a single Al adatom on W(110) under 3% of biaxial tension
functional: transition-state theory on RPBE with r²SCAN+rVV10's prefactor
remark: not checked against measurements
jump rate per path along the easiest diffusion direction at 25 °C: 2700 s⁻¹
jump rate per path along the easiest diffusion direction at 100 °C: 190000 s⁻¹
jump rate per path along the easiest diffusion direction at 250 °C: 2.5e+07 s⁻¹
jump rate per path along the easiest diffusion direction at 400 °C: 3.8e+08 s⁻¹